DFT (r2SCAN) predicts that Cd7Te6S in R3m, rhombohedral has a density of 5.57 g/cm³, an energy above competing phases of 24 meV/atom and a cohesive energy of 2.30 eV/atom.
a fit to the RPA's screening (on r2SCAN's bands) gives LiLaMo6Se6S2 in P1 an inverse range of the screening of 1.35 Å⁻¹.
DFT (r2SCAN) gives Ni3Co3Ti2 in P-6m2, hexagonal a volume of 12 Å³/atom.
r2SCAN+U+rVV10 gives W5Re2O22 in Cmc21 a magnetic moment of 0.0 μB/atom.
DFT (r2SCAN) predicts that FeMnTi2 in Fm-3m, cubic has a shear modulus of 45 GPa and a Young's modulus of 106 GPa.
hybrid DFT (HSE06) gives HgAg4Ge2S7 in Cc, monoclinic a calculated least direct gap of 1.68 eV.
DFT (r2SCAN) gives YMg5 in P21/m a density of 2.41 g/cm³, an energy above competing phases of 14 meV/atom, a cohesive energy of 2.17 eV/atom and a states at Fermi level of 0.57 per eV per atom.
DFT (r2SCAN) gives a Mo2Hf3Si3(11-22) slab in P6_3/mcm, hexagonal a work function of 4.0 eV.
DFT (r2SCAN) gives PbMg3Ti4O12 in R-3 a bulk modulus of 56 GPa.
DFT (r2SCAN) predicts that Be2CdMgTe4 in Pc, monoclinic has a magnetic moment of 0.0 μB/atom.
r2SCAN+rVV10 predicts that the (101) surface of CuBeGaSe3 in Cc has a surface energy of 0.6 J/m2.
hybrid DFT (HSE06) gives BeMn11MgCa5P12 in P1, triclinic a calculated band gap of 1.4 eV.
DFT (r2SCAN) gives the (101) surface of Nb4CoGa in P4/mcc (no spin) a surface energy of 2.5 J/m2.
DFT (r2SCAN) gives Ta2Nb2SnC2 in P63/mmc (no spin) a formation energy of -0.6 eV/atom.
DFT (r2SCAN) gives Fe3As2 in C2/m, monoclinic a density of 7.65 g/cm³, an energy above competing phases of 63 meV/atom, a cohesive energy of 3.97 eV/atom and a states at Fermi level of 0.44 per eV per atom.
DFT (r2SCAN) predicts that a MgLi2SiSe4(2 1 1) slab in I-4, tetragonal has a surface energy of 0.5 J/m2.
r2SCAN+U gives Ba3Cu3Sc3InO12 in I222 a formation energy of -2.6 eV/atom.
DFT (r2SCAN) predicts that Mn2Gd2O7 in Ima2, orthorhombic has a volume of 11 Å³/atom.
DFT (r2SCAN) predicts that Sr4Ba3Ge13 in P2_1/m, monoclinic has a density of 5.23 g/cm³, a cohesive energy of 3.75 eV/atom and a states at Fermi level of 0.165 per eV per atom.
DFT (r2SCAN) predicts that GaCr4B4 in P-4m2, tetragonal has a magnetic moment of 0.0 μB/atom.
r2SCAN+rVV10 gives NbSe2 in P-62c, hexagonal (nonmagnetic calculation) a formation energy of -1.0 eV/atom.
r2SCAN+rVV10 predicts that a Pt9Sr5P7(20-21) slab in P-6, hexagonal has a surface energy of 1.1 J/m2.
DFT (r2SCAN) gives Ba6Os2ON6 in R-3 (remark: the magnetic order is undecided) a largest atomic moment of 0.37 μB, a magnetisation of 0.07 T, a size of the spin polarisation at Fermi level of 100 % and a lead of parallel spins over the best other order of 0.0 meV per magnetic atom.
DFT (r2SCAN) predicts that KAsF6 in R-3m, rhombohedral has a density of 3.37 g/cm³, an energy above competing phases of -242 meV/atom and a cohesive energy of 3.77 eV/atom.
B3LYP gives Cu16Al16GeTe16S15 in P1 a calculated band gap with spin-orbit coupling of 1.40 eV, a density of 4.33 g/cm³ and an energy above competing phases of 70 meV/atom.
r2SCAN+rVV10 gives a GaRh4GeAs2(1 0 -1) slab in Pm, monoclinic a surface energy of 1.7 J/m2.
DFT (r2SCAN) gives BaZn2Al2N4 in P4/m a volume of 13 Å³/atom.
DFT (r2SCAN) predicts that a BiGa8As7(1 1 1) slab in F-43m, cubic (remark: may be polar) has a surface energy of 0.9 J/m2.
hybrid DFT (HSE06) predicts that Dy8Si8O27 in P2/m, monoclinic (remark: 4f levels left out) has a calculated band gap of 5.3 eV.
r2SCAN+rVV10 predicts that the (101) surface of Bi3AsTe3 in P21/m has an ionization potential of 4.9 eV.
DFT (r2SCAN) gives Ni7Pt2 in C2/m a bulk modulus of 216 GPa.
DFT (r2SCAN) gives Pd2YBa in Pmmn, orthorhombic a density of 6.75 g/cm³, an energy above competing phases of 43 meV/atom, a cohesive energy of 4.30 eV/atom and a states at Fermi level of 0.68 per eV per atom.